Computed values

Crystal  Space group  Case  Method  Result  experimental value
B6AsP5  C2  -  DFT (r2SCAN)  density 3.40 g/cm³; energy above competing phases 10 meV/atom; cohesive energy 5.16 eV/atom  -
tetragonal ZnPd$_{2}$Sc  I4/mmm  -  DFT (r2SCAN)  density 8.60 g/cm³; energy above competing phases -11 meV/atom; cohesive energy 4.23 eV/atom; states at Fermi level 0.37 per eV per atom  -
Sr3SbBr3  I4132  -  DFT (r2SCAN)  density 3.84 g/cm³; energy above competing phases 12 meV/atom; cohesive energy 3.73 eV/atom  -
tetragonal Al$_{4}$GeP$_{3}$  P-4m2  -  DFT (PBEsol)  density 2.68 g/cm³; energy above competing phases 72 meV/atom; states at Fermi level 0.10 per eV per atom  -
orthorhombic Pd$_{16}$Se$_{3}$  C222  -  DFT (r2SCAN)  density 9.99 g/cm³; energy above competing phases 49 meV/atom; cohesive energy 3.94 eV/atom; states at Fermi level 1.29 per eV per atom  -
orthorhombic Sn$_{8}$CuSrBa$_{6}$O$_{24}$  Amm2  -  r²SCANh  density 6.92 g/cm³; energy above competing phases 39 meV/atom  -
rhombohedral AlGe$_{8}$  R-3m  -  DFT (r2SCAN)  density 4.92 g/cm³; energy above competing phases 42 meV/atom; cohesive energy 3.81 eV/atom; states at Fermi level 0.09 per eV per atom  -
monoclinic CoHf$_{3}$Si$_{3}$  C2/m  -  DFT (r2SCAN)  density 10.15 g/cm³; energy above competing phases 0 meV/atom; cohesive energy 6.25 eV/atom; states at Fermi level 0.35 per eV per atom  -
triclinic Ta$_{8}$Ti$_{3}$AlLa$_{8}$KO$_{40}$  P-1  -  DFT (r2SCAN)  density 6.05 g/cm³; energy above competing phases 114 meV/atom; cohesive energy 7.07 eV/atom  -
Maddrell's salt (NaPO3)  P21/c  -  DFT (r2SCAN)  density 2.69 g/cm³; energy above competing phases -71 meV/atom; cohesive energy 5.00 eV/atom  NaPO3 (Pnma): density 2.49 g/cm³
triclinic SnAl$_{4}$Zn$_{7}$Ag$_{4}$Te$_{16}$  P1  no spin  HSEsol  density 5.57 g/cm³  -
CuAlBO4  Pnma  -  r²SCAN+U  density 4.50 g/cm³; energy above competing phases 52 meV/atom  -
CaIn2As2  P63/mmc  -  DFT (r2SCAN)  density 5.19 g/cm³; energy above competing phases -54 meV/atom; cohesive energy 3.31 eV/atom  -
monoclinic SnNa$_{2}$O$_{3}$  C2/c  -  DFT (r2SCAN)  density 4.90 g/cm³; energy above competing phases -107 meV/atom; cohesive energy 4.25 eV/atom  -
Sr3Pd4H11  Fmm2  -  DFT (r2SCAN)  density 5.54 g/cm³; energy above competing phases 45 meV/atom; cohesive energy 3.09 eV/atom; states at Fermi level 0.14 per eV per atom  -
chalcopyrite ZnGeP2  I-42d  -  DFT (r2SCAN)  density 4.17 g/cm³; energy above competing phases -42 meV/atom; cohesive energy 3.32 eV/atom  density 4.04 g/cm³ (chalcopyrite, 298 K)